Cu2 Nb3 S6 Te1 in No. 38 | PET-OMAD-S (machine-learned potential) | Voigt–Reuss–Hill shear modulus 36.69 GPa | VRH Young's modulus 96.22 GPa | νH 0.311 | polycrystalline longitudinal sound velocity 4.935 km/s | polycrystalline transverse sound velocity 2.583 km/s | elastic Debye temperature θD 326.6 K
In1 S6 Sb3 in No. 160, +4.5% shear, axes [11-20] and [1-100] | PET-OMAD-S+D3(BJ) (machine-learned potential) | elastic strain energy 3.402 meV atom⁻¹ | shearing stress 1.092 GPa